First-principles data

crystal; symmetry; case; theory; result
BaPdO3; P63/mmc; -; DD-r²SCANH; calculated smallest valence-to-conduction band gap at the same k-point 4.003 eV
sodium octafluorotantalate; C2/c, no. 15; (100) biaxial strain, ε = -1%; GW (G0W0@PBE); calculated smallest valence-to-conduction band gap at the same k-point 9.094 eV
C5H4N2O2; P21/m, no. 11; under 1 GPa pressure; HSE06+D3(BJ); calculated smallest valence-to-conduction band gap at the same k-point 4.356 eV
La2ScAlO6; I4/m, no. 87; keeping the La2LuAlO6 lattice; DFT-HSE06; "calculated smallest valence-to-conduction band gap at the same k-point 4.933 eV; median photon energy hν for optical transitions 9.970 eV"